DFT results

Sc2SnTe [I41/amd] by r²SCAN+rVV10 -> computed energy band gap 0.00 eV
Zr(SeO3)2 [P-3m1, no. 164] by DFT-HSE06 -> computed energy band gap 5.41 eV
Sc3SnTe2 [C2/m, no. 12] by DFT-HSE06 -> computed energy band gap 0.00 eV
FrAcF4 [P4/mmm] by DFT-HSE06 -> computed energy band gap 7.37 eV
C10H8N14Zn [P-1, no. 2] by DFT-HSE06 -> computed energy band gap 3.70 eV
Sr3WN4 [Pmn21, no. 31] by DFT-HSE06 -> computed energy band gap 3.13 eV
M'-LuTaO4 [P2/c, no. 13] by GW (G0W0@r²SCAN) -> computed energy band gap 6.36 eV
Ac2Ni2In [Cmmm] by DFT-r2SCAN -> computed energy band gap 0.00 eV